DFT results

formula; symmetry; case; method; remark; result
Ti5Si3; P63/mcm, no. 193; lithium at the titanium position, lowest-energy inequivalent site, rich limits bounded by the elemental phases or spontaneous vacancy formation, competing compounds not considered; RPBE on r2SCAN geometries; not checked against measurements; "defect formation energy of dissolved Li, Ti-rich chemical potentials, bulk Li reference 1.41 eV; defect formation energy of dissolved Li, Si-rich chemical potentials, bulk Li reference 0.21 eV"
diamond cubic Si; -; nitrogen in an interstitial position, overall spin moment 1 μB when the defect charge is 0, 0 μB when it is -1, metastable arrangement when it is 0; hybrid DFT (HSE06); -; "transition level ε(0/-1) measured from the VBM 0.36 eV; transition level ε(0/-1) measured down from the CBM 0.78 eV"
4H-SiC; P63mc; W on Si's site, 4H polytype, quasi-cubic (k) Si site, neutral, 2 unpaired electrons; DFT (r2SCAN); -; "shortest W–C distance around W (×3) 2.03 angstrom; force constant k of the W–C stretch (3 nearest C atoms) 14.5 eV/Å²; distance between W and its 4th closest C neighbour 2.07 angstrom; k_stretch(W–C) for the 4th nearest C 11.5 eV/Å²"
Rh (fcc) sigma-3 (111)[1-10] symmetric tilt grain boundary containing Ru; -; one Rh atom replaced by solute per 0.75 nm² of GB, 2.2 Å from the boundary plane; DFT (r2SCAN); this method missed its lab check; solute segregation energy, referenced to a substitutional site in bulk Rh (negative values favour segregation) -0.02 eV
gaseous TiHCl2⁻; -; anion of: dichlorohydridotitanium; ωB97M-V//ωB97X-D3(BJ); -; 2S+1 (ground state) 3
amorphous In-Ga-Zn-O (In:Ga:Zn = 10:1:1); -; "O atom (bonded to 3 In; 3.04 Å from the defect) at interstitial H (charge +1; as a hydroxyl; nearest metals In at 2.6 Å, In at 2.7 Å, In at 2.8 Å, Ga at 3.0 Å and In at 3.2 Å)"; LAK on r2SCAN geometries; "such values missed their lab check; a learned potential made the glass"; NQCC C_Q for ¹⁷O 5.01 MHz
CH3CCH2N(CH3)CH3 on the mixed nickel/silicon-terminated NiSi (111) surface; -; -; RPBE//rev-vdW-DF2; the same calculation in rev-vdW-DF2 missed its lab check; energy of formation from CH4(g), NH3(g) and H2(g) 5.31 eV
gas-phase reaction Zr(NEt2)4 + H2O → Zr(NEt2)3(OH) + HNEt2; -; -; ωB97M-V//PBE0-D3(BJ); not checked against measurements; "enthalpy of reaction at 298 K -67.3 kJ mol⁻¹; Gibbs free energy of reaction at 298 K and 1 bar -81 kJ mol⁻¹; Gibbs free energy of reaction at 500 K and 1 bar -92 kJ mol⁻¹; Gibbs free energy of reaction at 700 K and 1 bar -103 kJ mol⁻¹"